{"formula": "HfS", "sg": "I41md", "case": "-3% biaxial strain in the (001) plane", "xc": "LDA", "average volume per atom [Å3/atom]": 16}
{"formula": "Ba₄SbTe₂Br", "sg": "I4/mmm", "xc": "r2SCAN+D3(BJ)", "remark": "doubtful", "electron band mass [m_e]": 0.38}
{"formula": "ordered Sn₀.₃Si₀.₇", "sg": "R3m", "xc": "GFN1-xTB (tight binding)", "bulk modulus K [GPa]": 66}
{"formula": "Sn₂Ir₃Ti₃Li₃Si", "sg": "Imm2", "xc": "PET-OMat-S (machine-learned potential)", "bulk modulus K [GPa]": 145}
{"formula": "CsIrTe2", "sg": "R-3m", "case": "+0.75% uniaxial strain along [0001]", "xc": "r²SCAN", "mean transverse normal strain [%]": -0.139}
{"formula": "epsilon-Mn₄N", "xc": "rev-vdW-DF2", "average DOS within approximately ±0.4 eV of the Fermi level [states/eV per atom]": 1.335, "spin polarization P close to the Fermi level [%]": 16.29, "highest spin moment of any atom [μB]": 3.616, "experiment": "ordered moment 0.9 μB (for Mn, face-centre site)"}
{"formula": "PbThCs₂SeS₃", "sg": "Pm", "xc": "r²SCAN", "remark": "doubtful", "hole effective mass (harmonic mean over directions) [m_e]": 0.574}
{"formula": "sodium magnesium thallium fluoride (NaMgTlF₄)", "sg": "I4mm", "xc": "GGA-PBEsol", "orientationally averaged electronic relative permittivity εr,∞": 2.708, "n∞ (orientational average)": 1.646, "Δn (ne − no)": -0.074}
{"formula": "K₄HClBr₂", "sg": "P2/m", "case": "+2.25% biaxial strain in (001), no Poisson relaxation", "xc": "GGA-PBEsol", "wavenumber of the lowest-lying optical phonon at the Brillouin zone centre (negative if imaginary) [cm-1]": 43.08, "orientationally averaged electronic relative permittivity εr,∞": 2.573, "n∞ (orientational average)": 1.604}
{"formula": "alpha-VSr₂O₄", "case": "+3% biaxial strain in (001), no Poisson relaxation", "xc": "optB88-vdW", "average DOS within approximately ±0.2 eV of the Fermi level [states/eV per atom]": 0.431, "spin polarization P close to the Fermi level [%]": 85.49, "highest spin moment of any atom [μB]": 0.737}
{"formula": "Nb₂Ta₃CN₄", "sg": "P6̄m2", "xc": "PET-OMat-S (machine-learned potential)", "average volume per atom [Å3/atom]": 11}
{"formula": "intermetallic NbNi₂", "sg": "Cmcm", "xc": "LAK", "remark": "doubtful: it includes the strain energy of another functional's geometry", "formation energy per atom [eV/atom]": -0.1}
{"formula": "Mg2Zn4S2Te3Se", "sg": "C2", "xc": "GGA-PBEsol", "remark": "doubtful", "orientationally averaged electronic relative permittivity εr,∞": 6.955, "n∞ (orientational average)": 2.637}
{"formula": "potassium lutetium thallium iodide (K₂LuTlI₆)", "sg": "R3", "xc": "r²SCAN", "static dielectric constant κ": 8}
{"formula": "AuAlO2", "sg": "Pna21", "xc": "optPBE-vdW", "hole effective mass (harmonic mean over directions) [m_e]": 2.133}
{"formula": "α-GeTe", "sg": "R3m", "case": "under an applied pressure of 0.5 GPa", "xc": "GGA-PBEsol", "wavenumber of the lowest-lying optical phonon at the Brillouin zone centre (negative if imaginary) [cm-1]": 73.79, "mean κ_lat (T = 300 K) [W/mK]": 4.468, "c-axis κ_lat at room temperature [W/mK]": 3.927, "isotropic average of the lattice thermal conductivity tensor at room temperature in the absence of isotopic disorder [W/mK]": 4.569, "experiment": "GeTe (R3m) at ambient pressure: thermal conductivity 8 W/(m K) (300 K); GeTe (rhombohedral, R3m): thermal conductivity 8 W/(m K) (300 K, total, p-type with high carrier concentration)"}